Q: What does r2SCAN give for a Zn atom (bonded to 4 O; 3.34 Å from the defect) at interstitial H (charge -1; as H on metal; nearest metals Zn at 1.7 Å, In at 1.9 Å, Zn at 2.2 Å, Zn at 3.3 Å and In at 3.5 Å) in amorphous In-Ga-Zn-O (In:Ga:Zn = 5:1:6) (remark: not checked against measurements; a learned potential made the glass; usually not the lowest form at this charge; without the cell's charged background, about 0.2 eV higher per unit of positive charge; with the core hole its sign may differ)?
A: The initial-state Zn 1s core-level binding energy shift relative to the Zn average in the defect-free film is -0.17 eV and the initial-state Zn 1s core-level shift (CLS) from the same atom's binding energy in the pristine structure is -0.13 eV.

Q: What does r2SCAN give for a Zn atom (bonded to 4 O; 3.66 Å from the defect) at interstitial H (charge -1; as H on metal; nearest metals Zn at 1.6 Å, Zn at 1.7 Å, Zn at 2.9 Å, Zn at 3.2 Å and Zn at 3.2 Å) in amorphous In-Zn oxide (In:Zn = 1:5) (remark: not checked against measurements; a learned potential made the glass; usually not the lowest form at this charge; includes a lasting rearrangement of the glass; without the cell's charged background, about 0.2 eV higher per unit of positive charge; with the core hole its sign may differ)?
A: The initial-state Zn 1s core-level binding energy shift relative to the Zn average in the defect-free film is -0.05 eV and the initial-state Zn 1s core-level shift (CLS) from the same atom's binding energy in the pristine structure is -0.19 eV.

Task: estimate the r2SCAN result for a Zn atom (bonded to 5 O; to 4 O without the defect; 2.73 Å from the defect) at interstitial H (charge -1; as a hydroxyl; nearest metals Zn at 2.4 Å, Zn at 2.6 Å, Zn at 2.7 Å, Zn at 2.7 Å and Zn at 2.7 Å) in amorphous Ga-Zn oxide (Ga:Zn = 1:5) (remark: not checked against measurements; a learned potential made the glass; metals trap two of the electrons, and in HSE06 such forms are almost never as stable as charge +1; includes a lasting rearrangement of the glass; without the cell's charged background, about 0.2 eV higher per unit of positive charge; with the core hole its sign may differ).
Answer: initial-state Zn 1s core-level binding energy shift relative to the Zn average in the defect-free film -0.20 eV and initial-state Zn 1s core-level shift (CLS) from the same atom's binding energy in the pristine structure -0.13 eV

Q: What does r2SCAN give for a Zn atom (bonded to 3 O; to 4 O without the defect; 2.01 Å from the defect) at an O vacancy (charge 0; the missing O was bonded to 2 In and 1 Zn; nearest metals In at 1.7 Å, In at 1.9 Å, Zn at 2.0 Å, Zn at 2.9 Å and Ga at 3.6 Å) in amorphous In-Ga-Zn-O (In:Ga:Zn = 2:1:2) (remark: not checked against measurements; a learned potential made the glass; with the core hole its sign may differ)?
A: The initial-state Zn 1s core-level binding energy shift relative to the Zn average in the defect-free film is 0.69 eV and the initial-state Zn 1s core-level shift (CLS) from the same atom's binding energy in the pristine structure is 0.86 eV.

Q: What does r2SCAN give for a Zn atom (neighbours O at 1.86, 1.89 and 1.94 Å; nearest metal Zn at 3.04 Å; 2.13 Å from the defect) at an O vacancy (charge +2; the missing O was bonded to 1 In and 3 Zn; nearest metals Zn at 2.1 Å, Zn at 2.1 Å, In at 2.5 Å, Zn at 2.8 Å and In at 3.3 Å) in amorphous InZnO_x (In/Zn = 1/3) (remark: not checked against measurements; a learned potential made the glass; without the cell's charged background, about 0.2 eV higher per unit of positive charge; with the core hole its sign may differ)?
A: The initial-state Zn 1s core-level binding energy shift relative to the Zn average in the defect-free film is 1.12 eV and the initial-state Zn 1s core-level shift (CLS) from the same atom's binding energy in the pristine structure is 0.87 eV.

Q: What does r2SCAN give for a Zn atom (bonded to 4 O; 3.19 Å from the defect) at interstitial H (charge -1; as H on metal; nearest metals Ga at 1.5 Å, Zn at 2.1 Å, Ga at 2.5 Å, Ga at 2.8 Å and Ga at 2.9 Å) in amorphous GaZnO_x (Ga/Zn = 5/1) (remark: not checked against measurements; a learned potential made the glass; usually not the lowest form at this charge; without the cell's charged background, about 0.2 eV higher per unit of positive charge; with the core hole its sign may differ)?
A: The initial-state Zn 1s core-level binding energy shift relative to the Zn average in the defect-free film is -0.27 eV and the initial-state Zn 1s core-level shift (CLS) from the same atom's binding energy in the pristine structure is 0.19 eV.

Q: What does r2SCAN give for a Zn atom (bonded to 5 O; 2.51 Å from the defect) at an O vacancy holding one H (charge +1; as H on metal; the missing O was bonded to 1 In, 2 Ga and 1 Zn; nearest metals Ga at 1.9 Å, In at 2.4 Å, Zn at 2.5 Å, Ga at 2.6 Å and Ga at 3.5 Å) in amorphous In-Ga-Zn-O (In:Ga:Zn = 3:2:1) (remark: not checked against measurements; a learned potential made the glass; without the cell's charged background, about 0.2 eV higher per unit of positive charge; with the core hole its sign may differ)?
A: The initial-state Zn 1s core-level binding energy shift relative to the Zn average in the defect-free film is 0.42 eV and the initial-state Zn 1s core-level shift (CLS) from the same atom's binding energy in the pristine structure is 0.17 eV.

Q: What does r2SCAN give for a Zn atom (bonded to 4 O; 2.82 Å from the defect) at interstitial H (charge -1; as H on metal; nearest metals Ga at 1.7 Å, In at 1.9 Å, Zn at 2.8 Å, Zn at 2.9 Å and Zn at 3.2 Å) in amorphous In-Ga-Zn oxide (In:Ga:Zn = 1:1:2) (remark: not checked against measurements; a learned potential made the glass; usually not the lowest form at this charge; without the cell's charged background, about 0.2 eV higher per unit of positive charge; with the core hole its sign may differ)?
A: The initial-state Zn 1s core-level binding energy shift relative to the Zn average in the defect-free film is -0.15 eV and the initial-state Zn 1s core-level shift (CLS) from the same atom's binding energy in the pristine structure is -0.16 eV.

Q: What does r2SCAN give for a Zn atom (bonded to 5 O; to 4 O without the defect; 2.68 Å from the defect) at an O vacancy (charge +2; the missing O was bonded to 2 In and 2 Zn; nearest metals Zn at 2.2 Å, In at 2.5 Å, In at 2.6 Å, Zn at 2.7 Å and Zn at 3.1 Å) in amorphous In-Zn oxide (In:Zn = 1:2) (remark: not checked against measurements; a learned potential made the glass; without the cell's charged background, about 0.2 eV higher per unit of positive charge; with the core hole its sign may differ)?
A: The initial-state Zn 1s core-level binding energy shift relative to the Zn average in the defect-free film is 0.04 eV and the initial-state Zn 1s core-level shift (CLS) from the same atom's binding energy in the pristine structure is 0.34 eV.

Q: What does r2SCAN give for a Zn atom (bonded to 4 O; 3.43 Å from the defect) at an O vacancy (charge 0; the missing O was bonded to 3 Ga; nearest metals Ga at 1.6 Å, Ga at 1.7 Å, Zn at 3.4 Å, Zn at 3.4 Å and Ga at 3.5 Å) in amorphous GaZnO_x (Ga/Zn = 2/1) (remark: not checked against measurements; a learned potential made the glass; includes a lasting rearrangement of the glass; with the core hole its sign may differ)?
A: The initial-state Zn 1s core-level binding energy shift relative to the Zn average in the defect-free film is -0.21 eV and the initial-state Zn 1s core-level shift (CLS) from the same atom's binding energy in the pristine structure is 0.01 eV.

Q: What does r2SCAN give for a Zn atom (bonded to 4 O; to 5 O without the defect; 3.98 Å from the defect) at an O vacancy holding two H (charge 0; as two H on metals; the missing O was bonded to 1 Ga and 3 Zn; nearest metals Zn at 1.9 Å, Zn at 2.0 Å, Zn at 2.5 Å, Ga at 3.2 Å and Zn at 3.3 Å) in amorphous In-Ga-Zn oxide (In:Ga:Zn = 2:1:3) (remark: not checked against measurements; a learned potential made the glass; with the core hole its sign may differ)?
A: The initial-state Zn 1s core-level binding energy shift relative to the Zn average in the defect-free film is -0.10 eV and the initial-state Zn 1s core-level shift (CLS) from the same atom's binding energy in the pristine structure is 0.14 eV.

Task: estimate the r2SCAN result for a Zn atom (bonded to 5 O; 3.64 Å from the defect) at interstitial H (charge +1; as a hydroxyl; nearest metals Zn at 2.6 Å, In at 2.6 Å, Ga at 2.6 Å, In at 2.7 Å and Zn at 2.8 Å) in InGaZnO₄ with an amorphous structure (remark: not checked against measurements; a learned potential made the glass; includes a lasting rearrangement of the glass; without the cell's charged background, about 0.2 eV higher per unit of positive charge; with the core hole its sign may differ).
Answer: initial-state Zn 1s core-level binding energy shift relative to the Zn average in the defect-free film 0.05 eV and initial-state Zn 1s core-level shift (CLS) from the same atom's binding energy in the pristine structure 0.07 eV

Task: estimate the r2SCAN result for a Zn atom (bonded to 5 O; 2.76 Å from the defect) at an O vacancy holding two H (charge +2; as one H on metal and a hydroxyl; the missing O was bonded to 1 In and 2 Ga; nearest metals Ga at 1.9 Å, In at 2.1 Å, Ga at 2.5 Å, In at 3.1 Å and Ga at 3.5 Å) in amorphous In-Ga-Zn-O (In:Ga:Zn = 2:3:1) (remark: not checked against measurements; a learned potential made the glass; without the cell's charged background, about 0.2 eV higher per unit of positive charge; with the core hole its sign may differ).
Answer: initial-state Zn 1s core-level binding energy shift relative to the Zn average in the defect-free film -0.50 eV and initial-state Zn 1s core-level shift (CLS) from the same atom's binding energy in the pristine structure 0.11 eV

Task: estimate the r2SCAN result for a Zn atom (bonded to 4 O; 3.59 Å from the defect) at an O vacancy holding one H (charge -1; as H on metal; the missing O was bonded to 2 In, 1 Ga and 1 Zn; nearest metals Zn at 2.0 Å, In at 2.2 Å, In at 2.3 Å, Ga at 2.5 Å and Ga at 3.3 Å) in amorphous In-Ga-Zn-O (In:Ga:Zn = 4:1:1) (remark: not checked against measurements; a learned potential made the glass; it may ionize in a larger cell; metals trap two of the electrons, and in HSE06 such forms are almost never as stable as charge +1; without the cell's charged background, about 0.2 eV higher per unit of positive charge; with the core hole its sign may differ).
Answer: initial-state Zn 1s core-level binding energy shift relative to the Zn average in the defect-free film 0.13 eV and initial-state Zn 1s core-level shift (CLS) from the same atom's binding energy in the pristine structure -0.10 eV

Q: What does r2SCAN give for a Zn atom (bonded to 4 O and 1 H; to 4 O without the defect; 2.11 Å from the defect) at interstitial H (charge -1; as H on metal; nearest metals Zn at 1.7 Å, Ga at 1.9 Å, Zn at 2.1 Å, Ga at 2.4 Å and Zn at 2.9 Å) in amorphous In-Ga-Zn oxide (In:Ga:Zn = 1:3:6) (remark: not checked against measurements; a learned potential made the glass; usually not the lowest form at this charge; without the cell's charged background, about 0.2 eV higher per unit of positive charge; with the core hole its sign may differ)?
A: The initial-state Zn 1s core-level binding energy shift relative to the Zn average in the defect-free film is -0.07 eV and the initial-state Zn 1s core-level shift (CLS) from the same atom's binding energy in the pristine structure is -0.01 eV.

Q: What does r2SCAN give for a Zn atom (bonded to 4 O and 1 H; to 4 O without the defect; 1.79 Å from the defect) at interstitial H (charge -1; as H on metal; nearest metals Zn at 1.6 Å, Zn at 1.8 Å, Zn at 3.0 Å, Zn at 3.6 Å and Ga at 3.7 Å) in amorphous In-Ga-Zn-O (In:Ga:Zn = 3:1:2) (remark: not checked against measurements; a learned potential made the glass; usually not the lowest form at this charge; includes a lasting rearrangement of the glass; without the cell's charged background, about 0.2 eV higher per unit of positive charge; with the core hole its sign may differ)?
A: The initial-state Zn 1s core-level binding energy shift relative to the Zn average in the defect-free film is 0.22 eV and the initial-state Zn 1s core-level shift (CLS) from the same atom's binding energy in the pristine structure is 0.07 eV.